Calculated properties

Hf2TaS4Se2 (space group C2/m, No. 12), nanosheet, 1 layer thick
functional: r2SCAN+D3(BJ)
vacuum work function: 5.20 eV

(100) Mg5In surface (space group Amm2, No. 38), slab thickness = 4.8 Å
functional: r2SCAN
vacuum work function: 3.77 eV

(10-10) MgCu5 surface (space group R32, No. 155), slab thickness = 7.8 Å
functional: BEEF-vdW
vacuum work function: 4.22 eV

(10-10) Ag3Sn surface (space group P63/mmc, No. 194), slab thickness = 10.3 Å
functional: HSE06
vacuum work function: 4.28 eV